HSE predicts that P on Si's site in Si2Se3S (space group Cm) has a transition level above valence band (+1/0) of 1.57 eV, a transition level below conduction band (+1/0) of 1.32 eV, a transition level above valence band (0/-1) of 1.93 eV and a transition level below conduction band (0/-1) of 0.96 eV.

HSE predicts that a Gaᵢ center in orthorhombic YGaS₃ (space group Ama2) has a transition level above valence band (+3/+1) of 0.80 eV and a transition level below conduction band (+3/+1) of 2.04 eV.

HSE predicts that Si on Zr's site next to interstitial H in monoclinic ZrO2 (space group P21/c) has a transition level above valence band (+1/-1) of 3.51 eV and a transition level below conduction band (+1/-1) of 1.70 eV.

r2SCAN+rVV10 with HSE06 band edges predicts that interstitial O in S2I2O11 (space group P21/c) has a transition level above valence band (+2/+1) of 1.55 eV, a transition level below conduction band (+2/+1) of 2.78 eV, a transition level above valence band (-1/-2) of 2.15 eV and a transition level below conduction band (-1/-2) of 2.18 eV.

r2SCAN with HSE06 band edges predicts that an Al_Si center in triclinic Ba₃Si₂B₆O₁₆ (space group P1̄) (remark: further charges may be stable) has a transition level above valence band (0/-1) of 1.58 eV and a transition level below conduction band (0/-1) of 5.79 eV.

r2SCAN with HSE06 band edges predicts that a S_Cd center in tetragonal Cd₄BeS₅ (space group I4̄) (remark: further charges may be stable) has a transition level above valence band (+2/+1) of 0.22 eV, a transition level below conduction band (+2/+1) of 2.38 eV, a transition level above valence band (+1/0) of 0.71 eV, a transition level below conduction band (+1/0) of 1.89 eV, a transition level above valence band (0/-2) of 1.98 eV and a transition level below conduction band (0/-2) of 0.62 eV.

r2SCAN with HSE06 band edges gives a v_Be center in tetragonal BeCdSi₂P₄ (space group I4̄) (remark: further charges may be stable) a transition level above valence band (+2/+1) of 0.48 eV, a transition level below conduction band (+2/+1) of 1.58 eV, a transition level above valence band (+1/-1) of 0.57 eV, a transition level below conduction band (+1/-1) of 1.49 eV, a transition level above valence band (-1/-2) of 0.60 eV and a transition level below conduction band (-1/-2) of 1.46 eV.

r2SCAN with HSE06 band edges gives a Ni_Zn center in orthorhombic Zn₂GaO₂N (space group Cmc2₁) (remark: further charges may be stable) a transition level above valence band (+1/0) of 1.18 eV and a transition level below conduction band (+1/0) of 1.46 eV.

HSE gives a Ge_B center in tetragonal PdB₂O₄ (space group I4̄2d) (Wyckoff 8d, x = 1.0, y = 0.25, z = 0.12) (remark: further charges may be stable) a transition level above valence band (+1/0) of 2.20 eV and a transition level below conduction band (+1/0) of 0.73 eV.

HSE gives a Zr_La center in monoclinic LaSbO₄ (lanthanum orthoantimonate) (space group P2₁/c) a transition level above valence band (+1/-1) of 3.84 eV and a transition level below conduction band (+1/-1) of 1.12 eV.

HSE gives an O_Te center in hexagonal BaTe (barium telluride) (space group P6₃/mmc) a transition level above valence band (+2/0) of 0.27 eV and a transition level below conduction band (+2/0) of 1.74 eV.

HSE gives a Sn_Bi center in Aurivillius-phase Bi₂W₂O₉ (space group Pbcn) a transition level above valence band (+1/-1) of 2.35 eV and a transition level below conduction band (+1/-1) of 1.22 eV.